{"compound": "BaCuCO3F2", "space_group": "#176", "method": "DFT-r2SCAN", "site moments (Cu) [μB]": 0.73, "site moments (O) [μB]": 0.03, "site moments (F) [μB]": 0.07}
{"compound": "RaCuFeCmO5", "space_group": "#99", "method": "r2SCAN+U", "hole mass (in the ab plane) [m_e]": 2.1, "hole mass (along c) [m_e]": 38}
{"compound": "Fe-Ga compound Fe13Ga9", "space_group": "#12", "method": "DFT-r2SCAN", "mean Bader charge (Fe) [e]": 0.06, "mean Bader charge (Ga) [e]": -0.08}
{"compound": "Cr-Ni-Ir compound Cr5NiIr6", "space_group": "#71", "method": "DFT-r2SCAN", "computed band gap [eV]": 0.00}
{"compound": "Rh2SnBi", "space_group": "P-6m2", "system": "119Sn Mössbauer spectrum", "method": "DFT-r2SCAN", "isomer shift against CaSnO3 or SnO2 (Sn) [mm/s]": 1.78, "quadrupole splitting (Sn) [mm/s]": -0.74, "field gradient Vzz (Sn) [×10²¹ V/m²]": 8.87, "field gradient's asymmetry (Sn)": 0.00}
{"compound": "lanthanum iridium silicide La2Ir2Si", "space_group": "#15", "system": "193Ir Mössbauer resonance", "method": "DFT-r2SCAN", "isomer shift against Ir metal (Ir) [mm/s]": 1.27}
{"compound": "hafnium manganese boride HfMn3B2", "space_group": "#191", "method": "DFT-r2SCAN", "absorption of a small sphere in water (400 to 700 nm) [μm²/μm³]": 14, "absorption of a small sphere in water (700 to 1350 nm) [μm²/μm³]": 5.4}
{"compound": "mercury gold fluoride HgAu2F8", "space_group": "#124", "method": "DFT-r2SCAN", "bulk modulus [GPa]": 24}
{"compound": "IrNb3P6O24", "space_group": "#146", "method": "DFT-HSE06", "computed band gap [eV]": 2.36}
{"compound": "CaLaCo2", "space_group": "Amm2", "method": "DFT-r2SCAN", "states at the Fermi level [per eV per atom]": 0.47}
{"compound": "Ba-Sr-Mg compound Ba2Sr3Mg3", "space_group": "#71", "method": "DFT-r2SCAN", "volume [Å³ per atom]": 43.3}
{"compound": "calcium chromium fluoride CaCrF5", "space_group": "#15", "method": "r2SCAN+U", "mean Bader charge (Ca) [e]": 1.71, "mean Bader charge (Cr) [e]": 2.09, "mean Bader charge (F) [e]": -0.76}
{"compound": "ScFe4P2", "space_group": "P42/mnm", "method": "DFT-r2SCAN", "absorption of a small sphere in water (400 to 700 nm) [μm²/μm³]": 17, "absorption of a small sphere in water (700 to 1350 nm) [μm²/μm³]": 5.2}
{"compound": "Ca-Cu-Ga-Al compound CaCuGa2Al", "space_group": "#119", "method": "DFT-r2SCAN", "remark": "metallic, and in good metals electrons carry most of the heat", "bulk over shear modulus": 1.90, "longitudinal sound speed [km/s]": 5.05, "transverse sound speed [km/s]": 2.81, "mean sound speed [km/s]": 3.13, "Debye temperature [K]": 353, "minimum lattice thermal conductivity [W/(m K)]": 0.85}
{"compound": "Rb2CrO3", "space_group": "C2/c", "method": "r2SCAN+U", "mean Bader charge (Rb) [e]": 0.84, "mean Bader charge (Cr) [e]": 1.96, "mean Bader charge (O) [e]": -1.21}
{"compound": "Fe-Co-Zn compound Fe2CoZn", "space_group": "#123", "method": "DFT-r2SCAN", "interband ε2 (3 eV)": 13, "interband ε2 (5 eV)": 5.1}
{"compound": "Sr-Ir-Ag-Ga compound Sr2Ir3AgGa4", "space_group": "#115", "method": "DFT-r2SCAN", "field gradient Vzz (Sr) [×10²¹ V/m²]": -2.35, "field gradient's asymmetry (Sr)": 0.80, "quadrupole coupling size (Sr) [MHz]": 17.4, "highest NQR line (Sr) [MHz]": 2.74, "field gradient Vzz (Ag) [×10²¹ V/m²]": 13.9, "field gradient's asymmetry (Ag)": 0.00}
{"compound": "C6H20FeN14O8", "space_group": "P-1", "method": "r2SCAN+rVV10", "computed band gap [eV]": 1.25}
{"compound": "Sc-Zr-Ir compound ScZr2Ir3", "space_group": "#123", "method": "DFT-r2SCAN", "unscreened plasma energy of free electrons [eV]": 6.18, "least unscreened plasma energy over polarisations [eV]": 4.05, "lowest plasmon [eV]": 11.66, "plasmonic quality −ε1/ε2 at 633 nm": 0.31, "sunlight absorbed by an opaque piece [%]": 39, "daylight through a 10 nm film [%]": 37}
{"compound": "PbLiClF2", "space_group": "#63", "method": "DFT-r2SCAN", "distance to the next valence band [eV]": 0.00}
{"compound": "manganese iron oxide Mn2FeO4", "space_group": "#12", "method": "r2SCAN+U", "field gradient Vzz (Fe) [×10²¹ V/m²]": -1.00, "field gradient's asymmetry (Fe)": 0.11}
{"compound": "Sr-Zn-Al compound SrZn2Al4", "space_group": "#65", "method": "DFT-r2SCAN", "shear modulus [GPa]": 31.1, "Young's modulus [GPa]": 80.8, "Poisson ratio": 0.30, "density [g/cm³]": 4.04, "hydrostatic bulk modulus [GPa]": 66.2, "universal anisotropy index": 1.5}
{"compound": "Mg-Ir-Zn compound Mg2IrZn", "space_group": "#63", "method": "DFT-r2SCAN", "mean Bader charge (Mg) [e]": 1.56, "mean Bader charge (Ir) [e]": -2.93, "mean Bader charge (Zn) [e]": -0.19}
{"compound": "lanthanum magnesium aluminum telluride La3MgAlTe7", "space_group": "#173", "method": "r2SCAN+rVV10 shifted to the HSE06 gap", "refractive index at long wavelengths": 2.97, "electronic permittivity": 8.84, "refractive index at 589 nm": 3.44, "birefringence at long wavelengths": 0.008, "birefringence at 589 nm": 0.011, "onset of direct absorption at 1 per μm [eV]": 2.39}
{"compound": "monohydrocalcite (CaCO3·H2O)", "method": "r2SCAN+rVV10", "shear modulus [GPa]": 32.9, "Young's modulus [GPa]": 82.9, "Poisson ratio": 0.26, "density [g/cm³]": 2.51, "hydrostatic bulk modulus [GPa]": 57.7, "universal anisotropy index": 0.08}
{"compound": "CaSiP2O8", "space_group": "#147", "method": "DFT-r2SCAN", "mean electron mass [electron masses]": 0.52}
{"compound": "Ag-Al compound AgAl6", "space_group": "#166", "method": "DFT-r2SCAN", "width of hyperbolic range [eV]": 0.00, "mean interband ε2 from 800 to 2500 nm": 107}
{"compound": "MoHS", "space_group": "#11", "method": "r2SCAN+rVV10", "mean Bader charge (Mo) [e]": 1.13, "mean Bader charge (H) [e]": -0.47, "mean Bader charge (S) [e]": -0.67}
{"compound": "Sb2AsP", "space_group": "Pm", "method": "r2SCAN+rVV10", "electrons per atom (filled shells, Sb 5s)": 1.8, "band centre from the Fermi level (filled shells, Sb 5s) [eV]": -9.40, "electrons per atom (filled shells, Sb 5p)": 2.9, "band centre from the Fermi level (filled shells, Sb 5p) [eV]": -4.17, "electrons per atom (filled shells, As 4s)": 1.8, "band centre from the Fermi level (filled shells, As 4s) [eV]": -11.26}
{"compound": "barium scandium phosphide BaSc2P2", "space_group": "#139", "method": "r2SCAN+rVV10", "mean Bader charge (Ba) [e]": 1.31, "mean Bader charge (Sc) [e]": 1.42, "mean Bader charge (P) [e]": -2.07}
{"compound": "InPbS2Br", "space_group": "#11", "method": "r2SCAN+rVV10", "mean electron mass [electron masses]": 0.45}
{"compound": "cesium iron chloride Cs2FeCl4", "space_group": "#139", "method": "DFT-HSE06", "computed band gap [eV]": 4.02}